MgCuBr4 (C2/m, No. 12)
functional: r2SCAN+rVV10 shifted to the HSE06 gap
calculated absorption onset relative to the band gap: 0.18 eV
photon energy hν at the 10 per micron onset of direct absorption: 1.84 eV
ideal solar cell efficiency for a 0.5 μm thick absorber with direct absorption only: 26.0 %

potassium chromate(V) (K3CrO4) (Fmm2, No. 42)
functional: r2SCAN+U
shear modulus of elasticity: 18.5 GPa
elastic modulus: 47.2 GPa
Poisson's coefficient ν: 0.28
ρ: 2.81 g/cm³
hydrostatic bulk modulus: 34.1 GPa
universal anisotropy index A^U: 0.88